First-principles data

NiAg₂GeS₄ (space group No. 1) (at a temperature of 300 K) was studied in r²SCAN, where its phonon frequency at which cumulative κ_lat reaches 50% of the total equals 29 cm^-1 and its phonon frequency at which cumulative κ_lat reaches 90% of the total equals 114 cm^-1.
Within r2SCAN+U, NiSeO4 (space group Cmcm) (at 600 K) is found to have a phonon frequency at which cumulative κ_lat reaches 50% of the total of 79 cm^-1 and a phonon frequency at which cumulative κ_lat reaches 90% of the total of 196 cm^-1.
PdSi₄P₄ (space group No. 1) (at a temperature of 300 K) was studied in r²SCAN, where its phonon frequency at which cumulative κ_lat reaches 50% of the total equals 60 cm^-1 and its phonon frequency at which cumulative κ_lat reaches 90% of the total equals 134 cm^-1.
Within r²SCAN, Cu₂NaO₂ (space group No. 62) (at a temperature of 300 K) is found to have a phonon frequency at which cumulative κ_lat reaches 50% of the total of 70 cm^-1 and a phonon frequency at which cumulative κ_lat reaches 90% of the total of 197 cm^-1.
Within r2SCAN+rVV10, Rb2NaP (space group P63/mmc) (at 300 K) is found to have a phonon frequency at which cumulative κ_lat reaches 50% of the total of 40 cm^-1 and a phonon frequency at which cumulative κ_lat reaches 90% of the total of 142 cm^-1.
Within r²SCAN, NbRhCa₂O₆ (space group No. 14) (at a temperature of 300 K) is found to have a phonon frequency at which cumulative κ_lat reaches 50% of the total of 79 cm^-1 and a phonon frequency at which cumulative κ_lat reaches 90% of the total of 224 cm^-1.
ZrMnO₃ (space group No. 161) (at a temperature of 600 K) was studied in r2SCAN+U, where its phonon frequency at which cumulative κ_lat reaches 50% of the total equals 69 cm^-1 and its phonon frequency at which cumulative κ_lat reaches 90% of the total equals 199 cm^-1.
palladium dioxide (space group No. 166) (at a temperature of 300 K) was studied in r2SCAN+rVV10, where its phonon frequency at which cumulative κ_lat reaches 50% of the total equals 136 cm^-1 and its phonon frequency at which cumulative κ_lat reaches 90% of the total equals 245 cm^-1.